First-principles data

* β-Si3N4(0001) covered with NH2 (6.0 nm⁻²) and NH (6.0 nm⁻²), band of the antisymmetric N-H stretch of weakly hydrogen-bonded NH2 bonded to Si (5 modes per cell) at the reacting site before the step Ru(dmbd)(CO)3 → Ru(dmbd)(CO)2* + CO (dmbd = 2,3-dimethylbutadiene), supercell cross-section 1.5 nm²: rev-vdW-DF2 d_avg of the bonds involved in the stretching mode 1.021 Å
* amorphous InGaZnO4 with a surface OH density of 6.9 nm⁻², band of the Ga-O stretch of OH bonded to Ga (one mode per cell) at the reacting site after the step O-MoO2Cl* + H2O → O-MoO2(OH)* + HCl (earlier: MoO2Cl2 binds at O-H and loses Cl as HCl), supercell cross-section 1.2 nm²: r2SCAN+rVV10 (remark: one small patch, and a learned potential made the glass; the product may have lower forms) d_avg of the bonds involved in the stretching mode 1.863 Å, Cartesian force constant of the bonded pair projected onto the bond axis 12.7 eV/Å²
* otherwise H-terminated Si(110), band of the symmetric C-H stretch of CH3 bonded to Ge (one mode per cell) at the reacting site before the step CH3* + H* → CH4(g) (at two bonded surface atoms (Ge-CH3 and Ge-H)), supercell cross-section 1.3 nm²: r2SCAN+rVV10 d_avg of the bonds involved in the stretching mode 1.090 Å, Cartesian force constant of the bonded pair projected onto the bond axis 31.1 eV/Å²
* amorphous SiO2 with 4.1 OH per nm², band of the antisymmetric C-H stretch of CH3 bonded to N (the 2nd highest in wavenumber of 3 such; 2 modes per cell) at the reacting site before the step O-H* + (O)2Hf(NEtMe)2* → (O)3Hf(NEtMe)* + HNEtMe (earlier: Hf(NEtMe)4 binds at O-H and loses NEtMe as HNEtMe, then the grafted group loses NEtMe as HNEtMe to another O-H), 1.5 nm² cell: r2SCAN+rVV10 (remark: one small patch, and a learned potential made the glass) d_avg of the bonds involved in the stretching mode 1.097 Å, Cartesian force constant of the bonded pair projected onto the bond axis 28.6 eV/Å²
* Ge(001)-(2×1) surface terminated with chlorine except at the reaction site, band of the symmetric Si-H stretch of SiH3 bonded to Ge (one mode per cell) at the reacting site after the step SiH4(g) → SiH3* + H* (at the two atoms of one dimer (bare Ge and bare Ge)), supercell cross-section 2.6 nm²: r2SCAN+rVV10 (remark: the product may have lower forms) d_avg of the bonds involved in the stretching mode 1.480 Å, Cartesian force constant of the bonded pair projected onto the bond axis 17.2 eV/Å²
* hydroxylated α-Al2O3(0001) slab bearing 15.3 bridging OH per square nanometer of surface, band of the Al-O stretch of OH bonded to two Al (mixed with the bend of OH bonded to two Al; 2 modes per cell) at the reacting site before the step O-H* + O-Hf(OH)3* → (O)2Hf(OH)2* + H2O (earlier: HfCl4 binds at O-H and loses Cl as HCl, then H2O replaces the grafted group's Cl with OH, releasing HCl (three times)), supercell cross-section 1.4 nm²: r2SCAN+rVV10 d_avg of the bonds involved in the stretching mode 1.806 Å, Cartesian force constant of the bonded pair projected onto the bond axis 11.4 eV/Å²
* GaAs(110), with one OH on each top Ga and one H on each top As, band of the Mo-Cl stretch of Cl bonded to Mo (mixed with the skeletal bend at Mo bonded to Cl and three O; one mode per cell) at the reacting site after the step O-H* + MoO2Cl2 → O-MoO2Cl* + HCl, 1.4 nm² cell: rev-vdW-DF2 (remark: the product may have lower forms) d_avg of the bonds involved in the stretching mode 2.268 Å
* clean Ir(111) surface, band of the symmetric Ru-O stretch of O bonded to Ir and Ru (one mode per cell) at the reacting site after the step RuO4 → RuO3* + O*, supercell cross-section 1.0 nm²: PBEsol (remark: the product may have lower forms) d_avg of the bonds involved in the stretching mode 1.809 Å
* hydroxylated hexagonal La2O3(0001) surface with 10.0 OH/nm², band of the O-H stretch of weakly hydrogen-bonded OH bonded to three La (the lower in wavenumber of 2 such; one mode per cell) at the reacting site before the step O-H* + MoO2Cl2 → O-MoO2Cl* + HCl, supercell cross-section 1.2 nm²: PBEsol (remark: one of several forms of this termination) d_avg of the bonds involved in the stretching mode 0.983 Å